Pb2SiO4 in I4/mmm by HISS (remark: doubtful: the cell is unstable against strain in DFT) -> elastic stiffness c11 192.8 GPa, elastic stiffness c12 99.00 GPa, elastic stiffness c13 39.98 GPa, elastic stiffness c33 48.21 GPa, elastic stiffness c44 -82.21 GPa
Au4SnSb in P4mm by MACE-MPA-0 (machine-learned potential) -> elastic stiffness c11 79.51 GPa, elastic stiffness c12 79.80 GPa, elastic stiffness c13 80.45 GPa, elastic stiffness c33 102.5 GPa, elastic stiffness c44 14.80 GPa
rhombohedral Sn2GaSbS5 in No. 160 by r2SCAN+rVV10 (remark: doubtful: it relaxed to a cell whose proportions differ from the given one's by over 8%) -> elastic stiffness c11 14.35 GPa, elastic stiffness c12 104.0 GPa, elastic stiffness c13 15.70 GPa, elastic stiffness c33 22.99 GPa, elastic stiffness c44 6.22 GPa
cubic HfMnPtRh in No. 216 by HSE06 (remark: doubtful: the cell is unstable against strain in DFT) -> elastic stiffness c11 119.0 GPa, elastic stiffness c12 211.5 GPa, elastic stiffness c44 91.90 GPa
hexagonal LiICl2 in No. 194 by optB88-vdW (remark: doubtful: the cell is unstable against strain in DFT) -> elastic stiffness c11 29.51 GPa, elastic stiffness c12 10.62 GPa, elastic stiffness c13 12.63 GPa, elastic stiffness c33 97.58 GPa, elastic stiffness c44 -6.28 GPa
trigonal ordered Cs0.5Na0.5SnSb in No. 164 by SevenNet-l3i5 (machine-learned potential) -> elastic stiffness c11 21.97 GPa, elastic stiffness c12 21.81 GPa, elastic stiffness c13 8.68 GPa, elastic stiffness c33 20.10 GPa, elastic stiffness c44 5.43 GPa
tetragonal RbK2TaSe4 in No. 121 by PBEsol (remark: doubtful: the cell is unstable against strain in DFT) -> elastic stiffness c11 33.33 GPa, elastic stiffness c12 8.61 GPa, elastic stiffness c13 7.70 GPa, elastic stiffness c33 21.24 GPa, elastic stiffness c44 0.47 GPa
rhombohedral Mg2AsH in No. 166 by PET-OMat-S (machine-learned potential) (remark: doubtful: the cell is unstable against strain in DFT) -> elastic stiffness c11 79.71 GPa, elastic stiffness c12 67.19 GPa, elastic stiffness c13 47.45 GPa, elastic stiffness c33 48.16 GPa, elastic stiffness c44 50.26 GPa
hexagonal Ba3NAs in No. 194 by PBEsol (remark: doubtful: the cell is unstable against strain in DFT) -> elastic stiffness c11 71.13 GPa, elastic stiffness c12 16.45 GPa, elastic stiffness c13 9.80 GPa, elastic stiffness c33 82.58 GPa, elastic stiffness c44 -10.40 GPa
rhombohedral Ge3H12GaN in No. 160 by vdW-DF2 -> elastic stiffness c11 10.97 GPa, elastic stiffness c12 7.33 GPa, elastic stiffness c13 4.91 GPa, elastic stiffness c33 15.53 GPa, elastic stiffness c44 3.86 GPa
tetragonal WCuAl2 in No. 123 by EAM (force field) (remark: doubtful: it relaxed to a cell whose proportions differ from the given one's by over 8%) -> elastic stiffness c11 78.16 GPa, elastic stiffness c12 145.2 GPa, elastic stiffness c13 98.73 GPa, elastic stiffness c33 148.2 GPa, elastic stiffness c44 44.61 GPa
tetragonal AuBiO4 in No. 82 by PBEsol (remark: doubtful: the cell is unstable against strain in DFT) -> elastic stiffness c11 80.56 GPa, elastic stiffness c12 -11.90 GPa, elastic stiffness c13 28.93 GPa, elastic stiffness c33 42.67 GPa, elastic stiffness c44 7.14 GPa
rhombohedral LiCdAs in No. 166 by rVV10 (remark: doubtful: the cell is unstable against strain in DFT) -> elastic stiffness c11 80.63 GPa, elastic stiffness c12 19.28 GPa, elastic stiffness c13 1.55 GPa, elastic stiffness c33 33.50 GPa, elastic stiffness c44 -34.71 GPa
cubic BaMgIn2 in No. 225 by optPBE-vdW -> elastic stiffness c11 42.83 GPa, elastic stiffness c12 20.50 GPa, elastic stiffness c44 -6.53 GPa
rhombohedral SrBa2Zn2Ga2 in No. 166 by PET-OMat-S (machine-learned potential) -> elastic stiffness c11 24.54 GPa, elastic stiffness c12 -2.75 GPa, elastic stiffness c13 0.06 GPa, elastic stiffness c33 0.53 GPa, elastic stiffness c44 0.10 GPa
tetragonal Ca2MgF6 in No. 139 by PET-MAD-S 1.6 (machine-learned potential) -> elastic stiffness c11 187.8 GPa, elastic stiffness c12 17.27 GPa, elastic stiffness c13 51.04 GPa, elastic stiffness c33 92.98 GPa, elastic stiffness c44 -99.46 GPa
TiIrZnCu in F-43m by PBEsol (remark: doubtful: the cell is unstable against strain in DFT) -> elastic stiffness c11 174.2 GPa, elastic stiffness c12 194.0 GPa, elastic stiffness c44 69.81 GPa
Rh2GaGe in Fm-3m by PET-OMat-S (machine-learned potential) -> elastic stiffness c11 145.4 GPa, elastic stiffness c12 186.1 GPa, elastic stiffness c44 46.05 GPa
trigonal Tl2PbCl6 in No. 164 by PET-OMat-S (machine-learned potential) -> elastic stiffness c11 16.80 GPa, elastic stiffness c12 7.68 GPa, elastic stiffness c13 0.96 GPa, elastic stiffness c33 6.40 GPa, elastic stiffness c44 -0.20 GPa
tetragonal SrZn2MgGa in No. 107 by PET-MAD-S 1.6 (machine-learned potential) (remark: doubtful: the cell is unstable against strain in DFT) -> elastic stiffness c11 86.65 GPa, elastic stiffness c12 8.63 GPa, elastic stiffness c13 35.37 GPa, elastic stiffness c33 62.12 GPa, elastic stiffness c44 -37.54 GPa
YGa2Ge2 in I4/mmm by PBEsol (remark: doubtful: the cell is unstable against strain in DFT) -> elastic stiffness c11 107.2 GPa, elastic stiffness c12 76.21 GPa, elastic stiffness c13 40.22 GPa, elastic stiffness c33 160.3 GPa, elastic stiffness c44 11.14 GPa
tetragonal Cu3Si4 in No. 139 by PET-OMat-S (machine-learned potential) (remark: doubtful: the cell is unstable against strain in DFT) -> elastic stiffness c11 99.44 GPa, elastic stiffness c12 108.9 GPa, elastic stiffness c13 76.66 GPa, elastic stiffness c33 214.7 GPa, elastic stiffness c44 -13.10 GPa
LaPtGe2As in I4mm by SevenNet-l3i5 (machine-learned potential) (remark: doubtful: it relaxed to a cell whose proportions differ from the given one's by over 8%) -> elastic stiffness c11 116.7 GPa, elastic stiffness c12 90.86 GPa, elastic stiffness c13 68.20 GPa, elastic stiffness c33 75.75 GPa, elastic stiffness c44 -20.22 GPa
rhombohedral Sc3N2 in No. 166 by SevenNet-0 (machine-learned potential) -> elastic stiffness c11 253.8 GPa, elastic stiffness c12 130.7 GPa, elastic stiffness c13 66.21 GPa, elastic stiffness c33 106.0 GPa, elastic stiffness c44 -66.31 GPa
MgB2C2 in I4/mcm by PET-OMAD-S (machine-learned potential) (remark: doubtful: the cell is unstable against strain in DFT) -> elastic stiffness c11 370.3 GPa, elastic stiffness c12 451.7 GPa, elastic stiffness c13 -31.02 GPa, elastic stiffness c33 214.2 GPa, elastic stiffness c44 7.12 GPa
cubic KAuTe in No. 216 by optB88-vdW (remark: doubtful: the cell is unstable against strain in DFT) -> elastic stiffness c11 54.60 GPa, elastic stiffness c12 20.30 GPa, elastic stiffness c44 -766.6 GPa
K2CdGeS4 in I-4 by SevenNet-0+D3(BJ) (machine-learned potential) -> elastic stiffness c11 54.55 GPa, elastic stiffness c12 23.01 GPa, elastic stiffness c13 19.45 GPa, elastic stiffness c33 24.62 GPa, elastic stiffness c44 8.58 GPa
tetragonal NbRhZn in No. 107 by PET-OMat-S (machine-learned potential) -> elastic stiffness c11 148.2 GPa, elastic stiffness c12 186.8 GPa, elastic stiffness c13 158.0 GPa, elastic stiffness c33 201.5 GPa, elastic stiffness c44 80.50 GPa
rhombohedral ZnPb3S3Se in No. 160 by PBEsol (remark: doubtful: the cell is unstable against strain in DFT) -> elastic stiffness c11 66.61 GPa, elastic stiffness c12 71.73 GPa, elastic stiffness c13 52.03 GPa, elastic stiffness c33 96.86 GPa, elastic stiffness c44 29.24 GPa
tetragonal HfIrAuSn in No. 119 by PBEsol (remark: doubtful: the cell is unstable against strain in DFT) -> elastic stiffness c11 213.2 GPa, elastic stiffness c12 140.3 GPa, elastic stiffness c13 163.8 GPa, elastic stiffness c33 225.2 GPa, elastic stiffness c44 45.61 GPa
tetragonal MgMoO4 (magnesium molybdate) in No. 141 by PET-OMat-S (machine-learned potential) -> elastic stiffness c11 75.31 GPa, elastic stiffness c12 172.9 GPa, elastic stiffness c13 66.77 GPa, elastic stiffness c33 87.50 GPa, elastic stiffness c44 -5.04 GPa
cubic AgScIrPt in No. 216 by PBEsol (remark: doubtful: the cell is unstable against strain in DFT) -> elastic stiffness c11 166.9 GPa, elastic stiffness c12 191.2 GPa, elastic stiffness c44 104.1 GPa